[r²SCAN] TiAg4 in I4/m, (110) surface: surface energy per unit area = 1.4 J m-2
[r²SCAN] FeSi in C2/m, (510) surface: surface energy per unit area = 1.9 J m-2
[r²SCAN] La3Mg4Sb5O21 in P1, (201) surface (remark: may be polar): surface energy per unit area = 1.4 J m-2
[r²SCAN+rVV10] Cr₃Mn₂ intermetallic in I4/mmm, no. 139, (101) surface: surface energy per unit area = 2.4 J m-2
[GGA-PBEsol] SrFeAlTiN₂ in P2₁/m, no. 11, (100) surface: surface energy per unit area = 1.3 J m-2
[r²SCAN] CoCuGa₃ intermetallic in P3m1, no. 156, (011̄1) surface, non-spin-polarized: surface energy per unit area = 1.3 J m-2
[r²SCAN+D4] monoclinic As2Se3 in P21/c, (010) surface: surface energy per unit area = 0.1 J m-2
[r²SCAN] Ca3TbAlTi3O12 in Pc, (31-1) surface: surface energy per unit area = 1.4 J m-2
[r²SCAN+rVV10] NbTe5 in Cmcm, (010) surface: surface energy per unit area = 0.1 J m-2
[r²SCAN] Mn₅Co₂Al intermetallic in P4/nmm, no. 129, (100) surface: surface energy per unit area = 2.0 J m-2
[r²SCAN+rVV10] magnesium dimolybdate in P2₁/c, no. 14, (001) surface: surface energy per unit area = 0.3 J m-2
[r²SCAN] FeCo₂Zn intermetallic in Fm3̄m, no. 225, (100) surface: surface energy per unit area = 2.2 J m-2
[r²SCAN+U] manganese iron fluoride (MnFeF₅) in Pnma, no. 62, (201) surface: surface energy per unit area = 0.4 J m-2
[r²SCAN] tin germanide (Sn₂Ge) in C2/m, no. 12, (211̄) surface: surface energy per unit area = 0.8 J m-2
[r²SCAN] RbK₂LiGe₂Si₂ in Pmmn, no. 59, (110) surface: surface energy per unit area = 0.2 J m-2
[GGA-PBEsol] Cr₄Tc₂NiAl₂B₆ in Cmmm, no. 65, (101) surface, non-spin-polarized: surface energy per unit area = 2.6 J m-2
[r²SCAN] LuScVFe₃ intermetallic in R3m, no. 160, (011̄2) surface: surface energy per unit area = 2.0 J m-2
[r²SCAN] Cr₅PdGa₆ intermetallic in Immm, no. 71, (100) surface: surface energy per unit area = 1.2 J m-2
[r²SCAN+rVV10] Ac3BiS3 in R3c, (02-21) surface (remark: may be polar): surface energy per unit area = 1.0 J m-2
[r²SCAN+rVV10] zinc indium gallium sulfide (ZnInGaS₄) in I4̄, no. 82, (102) surface: surface energy per unit area = 0.8 J m-2
[r²SCAN] TiCo₂Be intermetallic in Fm3̄m, no. 225, (110) surface, non-spin-polarized: surface energy per unit area = 2.9 J m-2
[r²SCAN] SmMoMnGe2 in P4/nmm, (001) surface: surface energy per unit area = 1.4 J m-2
[r²SCAN] scandium iron silicide (ScFe₄Si₂) in Pnnm, no. 58, (100) surface: surface energy per unit area = 2.3 J m-2
[r²SCAN] V3Zn2N in P4132, (211) surface: surface energy per unit area = 2.6 J m-2
[r²SCAN] Ta₁₂B₂N₅ in Cm, no. 8, (111̄) surface: surface energy per unit area = 3.1 J m-2
[r²SCAN] manganese cobalt silicide (MnCoSi) in P6̄2m, no. 189, (202̄1) surface: surface energy per unit area = 1.9 J m-2
[r²SCAN+rVV10] CdZnSnSb₂Te in P3m1, no. 156, (101̄0) surface: surface energy per unit area = 0.5 J m-2
[r²SCAN] FeCo₂Ga₄ intermetallic in P4/mmm, no. 123, (101) surface: surface energy per unit area = 1.5 J m-2
[r²SCAN+U] Ni₂FeSbO₆ in R3, no. 146, (0001) surface: surface energy per unit area = 1.3 J m-2
[r²SCAN] platinum beryllium boride (PtBe₂B₂) in Aea2, no. 41, (101) surface (remark: may be polar): surface energy per unit area = 1.7 J m-2
[r²SCAN] MnFe₅ intermetallic in F4̄3m, no. 216, (211) surface: surface energy per unit area = 2.2 J m-2
[r²SCAN+rVV10] gallium selenide in P4₂/ncm, no. 138, (100) surface: surface energy per unit area = 0.3 J m-2